hybrid DFT (HSE06) predicts that CaB2O4 (C2/c) (temperature: 300) has a maximum directional lattice thermal conductivity κ_lat at T = 300 K (BTE with HSE06 force constants) of 8.76 W m⁻¹ K⁻¹, an average isotopically pure lattice thermal conductivity at 300 K (BTE, HSE06) of 5.15 W m⁻¹ K⁻¹, a Γ_4ph/Γ_total of heat-carrying modes (300 K, BTE, HSE06) of 21.7 %, a Λ50 at 300 K (phonon BTE, HSE06) of 6.4 nm, a κ_lat (a axis, 300 K, HSE06 BTE) of 3.34 W m⁻¹ K⁻¹ and a lattice thermal conductivity κb at 300 K from HSE06 BTE calculations of 8.76 W m⁻¹ K⁻¹.
DFT (r2SCAN) predicts that LiSnSb (P4/nmm) has a net magnetic moment μ of 0.00 μ_B/atom.
r²SCAN+rVV10 gives In6SnS8 (Fm-3m) a polarised reflectance contrast ΔR at 633 nm of 0 points and a redness minus yellowness (a* − b*) of 54.
DFT (r2SCAN) gives KGaO2 (Pna21) a maximum electromechanical coupling coefficient k_t² of 2.0 %, a maximum longitudinal piezoelectric strain coefficient of 9.3 pC/N, a highest longitudinal piezoelectric stress constant of 0.39 C/m2, a highest e31,f of a substrate-clamped film of 0.71 C/m2, a maximum longitudinal piezoelectric voltage coefficient of 111.2 mV m/N and a (e31,f²/ε)_max of 6.5 GPa.
hybrid DFT (HSE06) predicts that NaSnP (P63mc) has a theoretical direct gap Eg^dir of 1.79 eV.
DFT (r2SCAN) predicts that the HfN (10-11) surface (P63/mmc) has a surface energy per unit area of 2.33 J/m^2.
r²SCAN+rVV10 predicts that Ge3Te2Se (Pnma) has a shear modulus μ of 15 GPa and a modulus of elasticity in tension of 37 GPa.
DFT (r2SCAN) predicts that the MgSnP2 (112) surface (P-4m2) has a surface energy per unit area of 0.78 J/m^2.
hybrid DFT (HSE06) predicts that GaAl4As5 (R3m) has a theoretical direct gap Eg^dir of 2.10 eV, a theoretical energy gap including spin-orbit interaction of 1.95 eV and an energy above the convex hull of competing phases of 4 meV per atom.
DFT (r2SCAN) predicts that Rh3Sn2Ge (P-6) has a bulk modulus K of 153 GPa.
Boltzmann equation in the hybrid HSE06 predicts that TlSbS2 (P-1) (temperature: 300) has a mode-averaged relative phonon linewidth ⟨Γ/ω⟩ (HSE06 + BTE, 300 K) of 8.30 %.
r²SCAN+U gives WBO3 (R-3c) a volume of 10.2 Å3/atom.
a photodiode's simulation (drift-diffusion, with HSE06's gap and AMSET on r²SCAN's bands) predicts that LaGeSbO6 (P312) (wavelength: 193, thickness: 1200, diameter: 40, bias: 3, gap: HSE06, bands: semilocal) has a PD bandwidth of 7.17 GHz, a quantum efficiency η at λ = 193 nm of 100 %, a bandwidth × quantum efficiency of 7.17 GHz and a photodiode saturation current density of 1320.4 A/cm².
r²SCAN+rVV10 gives the (10-17) surface of CsDyS2 (R-3m) a surface energy per unit area of 0.54 J/m^2.
r²SCAN0 predicts that Cs2Hf3O6(O2) (P21/m) has a volume of 21.5 Å3/atom.
DFT (r2SCAN) gives Y2Sc3Se5 (R-3m) an electron-phonon resistivity at 300 K of 58.7 μΩ·cm.
DFT-PBEsol predicts that TiMoRe2 (Fm-3m) (wavelength: 633, thickness: 10) has a mean absorption cross section per unit volume of a small sphere in water at wavelengths from 400 to 700 nm of 8.7 μm² per μm³, a mean absorption cross section per unit volume of a small sphere in water at wavelengths from 700 to 1350 nm of 2.8 μm² per μm³ and a mean interband contribution to Im ε between 800 and 2500 nm of 69.0.
DFT (r2SCAN) predicts that SiC (P-3m1) has a crystal density of 3.15 g cm⁻³, an energy above the convex hull of competing phases of 134 meV per atom and a cohesive energy (E_coh) of 6.31 eV/atom. As measured, SiC (phase not stated) has a density of 3.16 g/cm³ (ceramic, 293 K, sintered) and a cohesive energy of 295 kcal/mol (four-coordinate structure).
r²SCAN+rVV10 predicts that Zn5(NH3)2(NO3)2(OH)8 (C2/m) has a volume of 9.2 Å3/atom.
DFT (r2SCAN) predicts that BaMg2Si2O7 (Cmcm) has a shear modulus μ of 33 GPa and a modulus of elasticity in tension of 88 GPa.
DFT (r2SCAN) gives Li2MgS2 (P-3m1) (temperature: 300, grain: 20) a largest principal value of the r2SCAN BTE lattice thermal conductivity tensor at 300 K of 6.40 W m⁻¹ K⁻¹, an average lattice thermal conductivity κL at 300 K without isotope scattering (Boltzmann transport equation, r2SCAN) of 6.47 W m⁻¹ K⁻¹, a four-phonon scattering rate of heat-carrying phonons normalized to their total rate at 300 K (Boltzmann equation, r2SCAN functional) of 12.8 %, a phonon mean-free-path at a normalised accumulated thermal conductivity of 0.5 at 300 K (Peierls–Boltzmann equation, r²SCAN) of 14.4 nm, a lattice thermal conductivity κa at 300 K from r2SCAN BTE calculations of 6.26 W m⁻¹ K⁻¹ and a lattice thermal cond. κ_latt ∥ b (T = 300 K, r2SCAN, Boltzmann eq.) of 6.26 W m⁻¹ K⁻¹.
r²SCAN+rVV10 gives Li3Ta2NbIr3Ga3 (P3m1) a shear modulus μ of 94 GPa and a modulus of elasticity in tension of 243 GPa.
DD-r²SCANH with spin-orbit coupling gives Tl3VO4 (P63) a bandgap difference (lowest direct − fundamental, DD-r2SCANH) of 0.18 eV.
DFT (r2SCAN) gives DyYO2S (P3m1) a crystal density of 6.39 g cm⁻³ and an energy above the convex hull of competing phases of 0 meV per atom.